Simulation summary

triclinic CdSnGe₂Cl₈ (space group #2)
functional: r2SCAN+rVV10
effective mass of holes in a direction inclined at 9° to [011]: 1.5 m_0
effective mass of holes in a direction inclined at 19° to [011̄]: 1.7 m_0
hole effective mass at 12 degrees from the crystallographic a direction: 2.9 m_0

La4TiN5 (space group I4)
functional: r2SCAN
ε2^inter(3 eV): 4.8
ε2^inter(5 eV): 7.3